Relaxed structures from a DFT study of an ordered monolayer of the alcohol C12H26O (R-OH → RO* + H*, R = dodecyl, H* on a surface anion) on bare monoclinic ZrO2(-111)

They can include metastable forms, forms that only their symmetry keeps from distorting, and reference structures, such as a clean host or a free molecule. Many lattices were held, and may come from another functional. Learned potentials proposed many of the starting structures, and made any amorphous part.

A slab (12 C, 26 H, 25 O and 12 Zr atoms), relaxed in rev-vdW-DF2 with the first 12 atoms held:
75
Lattice="6.3199 3.705 0 -5.6504 3.705 0 0 0 42" pbc="T T F"
O -3.968 3.232 1
O 5.032 4.147 1.446
O -1.214 4.237 1.537
Zr -2.443 2.347 1.899
O 2.582 4.364 1.927
O 1.8 2.027 2.142
Zr 3.832 2.599 2.155
Zr 0.589 0.353 2.428
Zr 0.657 3.833 2.431
O 0.226 5.848 2.948
O -0.562 2.257 3.149
O -3.377 3.098 3.498
O 3.777 3.006 4.14
O 1.054 3.924 4.519
O 0.247 0.325 4.741
O -1.403 4.169 5.146
Zr -0.105 5.782 5.059
Zr -0.27 2.313 5.326
Zr -3.365 3.61 5.505
O -2.194 1.733 5.692
Zr 2.782 3.865 5.787
O 1.791 1.912 6.111
O 1.665 5.711 6.307
O 4.465 2.837 6.651
O -0.132 3.022 7.355
O -2.927 3.71 7.62
O 2.493 3.835 7.944
O 0.163 0.304 8.056
Zr 1.564 1.784 8.33
Zr 2.089 5.89 8.505
Zr 4.578 3.41 8.579
Zr -1.208 3.67 8.872
O 0.195 5.344 9.032
O -2.202 1.707 9.239
O -2.247 5.529 9.33
O 0.393 2.65 9.964
O -4.073 3.65 10.079
H 0.198 1.924 10.588
H -2.623 2.998 11.441
C -3.505 3.68 11.382
H 1.093 5.205 11.361
H -3.146 4.708 11.592
H 0.211 0.16 12.302
C -4.525 3.251 12.435
H -0.338 3.308 12.379
C 1.43 5.473 12.379
H 2.336 4.867 12.58
H -0.584 5.679 13.138
H -1.775 1.461 13.402
H -4.13 3.501 13.438
C -0.008 3.611 13.39
C 0.332 5.1 13.375
H 0.908 3.023 13.597
H -1.997 3.85 14.197
C -1.45 1.766 14.417
C -1.091 3.251 14.407
H 3.167 3.287 14.424
H 0.631 5.417 14.395
H -0.542 1.171 14.633
H 2.857 5.671 15.196
H 1.742 1.445 15.367
H -0.759 3.554 15.419
C 3.469 3.607 15.442
C 3.78 5.103 15.424
H 4.396 3.046 15.669
H 1.462 3.791 16.235
H -2.229 1.719 16.437
C 2.051 1.713 16.396
C 2.381 3.206 16.438
H -2.68 4.838 16.595
H 0.031 1.866 17.205
H -4.929 3.933 17.298
C 0.96 1.301 17.382
H 2.699 3.485 17.461
H 1.272 1.494 18.421
